DFT results

compound; symmetry; case; theory; remark; energy of substitution [eV]
Na4HgP2; R-3m; Se substituting for P, 1 in 8; LAK; doubtful: it includes the strain energy of another functional's geometry; -0.47
IrPtO4; P-421m; Cl substituting for O (next to 1 Ir and 2 Pt), 1 in 16; SevenNet-0 (machine-learned potential); -; 1.94
Hf₂Zr₃S₁₀; -; Cl incorporated on the S sublattice (ClS) (site 2 of 5) in a sheet, 1 in 20; r2SCAN; -; -0.19
Be₂Al₃GaO₈; Pm; Cd incorporated on the Al sublattice (CdAl) (site 2 of 3), 1 in 9; PET-OMat-S (machine-learned potential); -; 6.94